Simulation summary

DFT (PBEsol) gives a single Ta adatom on monolayer h-BN (not reacted with the substrate) (remark: the same calculation in r2SCAN+rVV10 missed its lab check) an energy gain on adsorption of an isolated atom, E(slab) + E(free atom) − E(adatom/slab) of 1.12 eV.

rev-vdW-DF2 predicts that C₂H₅ adlayer/Al-terminated D0₂₃-ZrAl₃(110) (simulation cell of 1.47 nm² in the surface plane) has a φ (coverage 4.8 nm⁻²) of 4.31 eV, a mean Bader charge per adsorbate at 4.8 per nm² of -0.71 e, a φ (coverage 5.4 nm⁻²) of 4.42 eV, a mean Bader charge per adsorbate at 5.4 per nm² of -0.68 e, a φ (coverage 6.1 nm⁻²) of 4.17 eV and a mean Bader charge per adsorbate at 6.1 per nm² of -0.72 e.